Simulation summary

According to r²SCAN-D4//ωB97X-D3(BJ) (ωB97X-V for some structures), the O-atom transfer Ru(C6H6)(g) + N2O(g) → RuO(C6H6)(g) + N2(g) (remark: the same calculation in ωB97M-V missed its lab check on transition metals' reaction enthalpies) has a reaction enthalpy at 298 K of -325.7 kJ/mol.
At the ωB97M-V//PBE0-D3(BJ) level, the gas-phase reaction cyclo[C(CCH)CHCHCHCHCH] → cyclo[C(CCH)CHCCCHCH] + H2 (remark: not checked against measurements) shows a reaction enthalpy at 298 K of 404.9 kJ/mol.
At the ωB97M(2)//PBE0-D3(BJ) level, the gas-phase reaction Ir(EtCp)(CO)2 + NH3 → Ir(NH2)(CO)2 + EtCpH (remark: not checked against measurements) shows a reaction enthalpy at 298 K of 182.0 kJ/mol.
According to CCSD(T)//PBE0-D3(BJ), the gas-phase reaction Ru(CH2CHCHCH2)(CO)3 → Ru(CO)3 + CH2CHCHCH2 (remark: not checked against measurements) has a reaction enthalpy at 298 K of 281.2 kJ/mol.
At the r²SCAN-D4//ωB97X-D3(BJ) level, the gas-phase reaction HfCpCl3 + Si(OOH)(OSiH3)3 → Hf(OOSi(OSiH3)3)Cl3 + CpH (second reactant: a molecular model of a hydroperoxide; surface modeled: silica) (remark: not checked against measurements; the new group bends back onto the metal, which a surface may not allow) shows a reaction enthalpy at 298 K of -18.4 kJ/mol.
At the r²SCAN-D4//PBE0-D3(BJ) level, the gas-phase reaction Al(C2H5)I2 → AlHI2 + C2H4 (remark: the same calculation in ωB97M-V missed its lab check) shows a reaction enthalpy at 298 K of 137.8 kJ/mol.
According to r²SCAN-D4//PBE0-D3(BJ), the gas-phase reaction Rh(hfac)(cod) + H2 → RhH(cod) + Hhfac (cod: 1,5-cyclooctadiene, hfac: hexafluoroacetylacetonato) (remark: not checked against measurements) has a reaction enthalpy at 298 K of 210.7 kJ/mol.
According to ωB97M-V//PBE0-D3(BJ) in PySCF, the gas-phase reaction CH3CHCHN(CH3)CH3 → HN(CH3)2 + CH3CCH (remark: not checked against measurements) has a reaction enthalpy at 298 K of 144.5 kJ/mol.
At the PBE0-D3(BJ)//ωB97X-D3(BJ) level, the gas-phase ligand-exchange reaction SiCl(CH3)3 + AlH3 → SiH(CH3)3 + AlH2Cl (remark: not checked against measurements) shows a reaction enthalpy at 298 K of -48.0 kJ/mol.
According to ωB97M-V//ωB97X-D3(BJ), the gas-phase abstraction Ti(N(CH3)2)4 + CH3 → Ti(CH3NCH2)(N(CH3)2)3 + CH4 (remark: this method missed its lab check on transition metals' reaction enthalpies) has a reaction enthalpy at 298 K of -76.5 kJ/mol, a Gibbs energy of reaction at 100 °C and 1 bar of -79.2 kJ/mol, a Gibbs energy of reaction at 200 °C and 1 bar of -79.4 kJ/mol, a Gibbs energy of reaction at 300 °C and 1 bar of -79.5 kJ/mol and a Gibbs energy of reaction at 400 °C and 1 bar of -79.4 kJ/mol.
At the ωB97M-V//ωB97X-D3(BJ) level, the gas-phase silylation SiCl4 + SiH4 → SiH3SiCl3 + HCl (remark: not checked against measurements) shows a reaction enthalpy at 298 K of 90.9 kJ/mol, a Gibbs energy of reaction at 100 °C and 1 bar of 82.5 kJ/mol, a Gibbs energy of reaction at 200 °C and 1 bar of 80.4 kJ/mol, a Gibbs energy of reaction at 300 °C and 1 bar of 78.2 kJ/mol and a Gibbs energy of reaction at 400 °C and 1 bar of 75.9 kJ/mol.
At the ωB97M-V//PBE0-D3(BJ) level, the gas-phase reaction SbH2F → SbH + HF (remark: not checked against measurements) shows a reaction enthalpy at 298 K of 120.1 kJ/mol, a Gibbs energy of reaction at 298 K and 1 bar of 85 kJ/mol, a Gibbs energy of reaction at 500 K and 1 bar of 60 kJ/mol and a Gibbs energy of reaction at 700 K and 1 bar of 35 kJ/mol.
According to ωB97M-V//ωB97X-D3(BJ), the gas-phase ligand-exchange reaction IrF6 + AlH(CH3)2 → IrHF5 + Al(CH3)2F (remark: not checked against measurements; strong spin-orbit coupling is left out) has a reaction enthalpy at 298 K of -212.1 kJ/mol, a Gibbs energy of reaction at 100 °C and 1 bar of -225.1 kJ/mol, a Gibbs energy of reaction at 200 °C and 1 bar of -228.1 kJ/mol, a Gibbs energy of reaction at 300 °C and 1 bar of -231.0 kJ/mol and a Gibbs energy of reaction at 400 °C and 1 bar of -233.7 kJ/mol.
At the ωB97M(2)//PBE0-D3(BJ) level, the gas-phase reaction MoO(OiPr)4 → Mo(O)H(OiPr)3 + Me2CO (remark: not checked against measurements) shows a reaction enthalpy at 298 K of 134.3 kJ/mol.
At the RPBE//PBE0-D3(BJ) level, the gas-phase reaction IrH(PF3)4 → IrH(PF3)3 + PF3 (remark: not checked against measurements) shows a reaction enthalpy at 298 K of 104.2 kJ/mol.
At the r²SCAN-D4//ωB97X-D3(BJ) level, the gas-phase conversion of Al(CH3)3 to Al(NH2NH)(CH3)2 via protonolysis by N2H4 with release of CH4 shows a reaction enthalpy at 298 K of -109.2 kJ/mol.
At the r²SCAN-D4//PBE0-D3(BJ) level, the gas-phase reaction RuHF4 → RuF3 + HF (remark: not checked against measurements) shows a reaction enthalpy at 298 K of 59.3 kJ/mol.
According to PBE0-D3(BJ)//ωB97X-D3(BJ), the gas-phase ligand exchange Cu(acac)2 + SiH2Cl2 → Cu(acac)Cl + SiH2ClOC(CH3)(CHC(CH3)(O)) (acac: acetylacetonate) (remark: not checked against measurements) has a reaction enthalpy at 298 K of 30.9 kJ/mol.
According to r²SCAN+rVV10//PBE0-D3(BJ), the gas-phase reaction NbI4 → NbI3 + I (remark: not checked against measurements) has a reaction enthalpy at 298 K of 283.3 kJ/mol.
At the RPBE//PBE0-D3(BJ) level, the gas-phase reaction Ni(dmap)2 → Ni(CH3NCH2CH(CH3)O)(dmap) + CH3 (dmap: 1-dimethylamino-2-propoxide) (remark: not checked against measurements; a ground state's spin is unsure) shows a reaction enthalpy at 298 K of 195.3 kJ/mol.
According to RPBE//PBE0-D3(BJ), the gas-phase reaction Pt(CH2CHCH2)2 → Pt(CH2CHCH2) + CH2CHCH2 (remark: not checked against measurements) has a reaction enthalpy at 298 K of 322.9 kJ/mol.
At the ωB97M(2)//PBE0-D3(BJ) level, the gas-phase reaction CoH(PF3)4 → CoH(PF3)3 + PF3 (remark: the same calculation in ωB97M-V missed its lab check) shows a reaction enthalpy at 298 K of 238.1 kJ/mol.
According to r²SCAN-D4//ωB97X-D3(BJ), gas-phase silyl group transfer between PtCl2(CO)2 and SiH4 producing Pt(SiH3)Cl(CO)2 and HCl (remark: not checked against measurements) has a reaction enthalpy at 298 K of -12.3 kJ/mol.
At the rev-vdW-DF2//PBE0-D3(BJ) level, the gas-phase reaction Al(CH3)2I → Al(CH3)I + CH3 (remark: not checked against measurements) shows a reaction enthalpy at 298 K of 320.8 kJ/mol.
According to CCSD(T)//PBE0-D3(BJ), the gas-phase reaction Mo(N(CH3)2)4 → Mo(CH3NCH2)(N(CH3)2)2 + HN(CH3)2 (remark: not checked against measurements) has a reaction enthalpy at 298 K of 157.1 kJ/mol.
According to PBE0-D3(BJ)//ωB97X-D3(BJ), the gas-phase ligand-exchange reaction Pt(CH2CHCH2)2 + SiH2Cl2 → Pt(CH2CHCH2)Cl + SiH2ClCH2CHCH2 (remark: not checked against measurements) has a reaction enthalpy at 298 K of 65.2 kJ/mol.
At the PBE0-D3(BJ)//ωB97X-D3(BJ) level, the gas-phase conversion of SiH2Cl2 to SiH2ClN(CH3)2 via protonolysis by HN(CH3)2 with release of HCl shows a reaction enthalpy at 298 K of 22.2 kJ/mol.
According to r²SCAN-D4//PBE0-D3(BJ), the gas-phase reaction SnH3(NEt2) → SnH2 + HNEt2 (remark: not checked against measurements) has a reaction enthalpy at 298 K of 69.1 kJ/mol.
At the r²SCAN-D4//ωB97X-D3(BJ) level, the gas-phase ligand-exchange reaction VOCl3 + Si2H6 → VH(O)Cl2 + SiH3SiH2Cl (remark: not checked against measurements) shows a reaction enthalpy at 298 K of 65.0 kJ/mol.
According to ωB97M-V//ωB97X-D3(BJ), the abstraction reaction SiCl(CH3)3 + SiH3 → Si(CH3)3 + SiH3Cl in the gas phase has a reaction enthalpy at 298 K of 41.8 kJ/mol, a Gibbs energy of reaction at 100 °C and 1 bar of 38.7 kJ/mol, a Gibbs energy of reaction at 200 °C and 1 bar of 38.0 kJ/mol, a Gibbs energy of reaction at 300 °C and 1 bar of 37.5 kJ/mol and a Gibbs energy of reaction at 400 °C and 1 bar of 37.0 kJ/mol.
At the CCSD(T)//ωB97X-D3(BJ) level, the insertion reaction SiH2Cl2 + SiCl2 → SiH2ClSiCl3 in the gas phase shows a reaction enthalpy at 298 K of -134.0 kJ/mol.
According to r²SCAN-D4//ωB97X-D3(BJ), the gas-phase ligand exchange ScCl3 + SiH3N(CH3)2 → Sc(N(CH3)2)Cl2 + SiH3Cl (remark: not checked against measurements) has a reaction enthalpy at 298 K of 35.9 kJ/mol.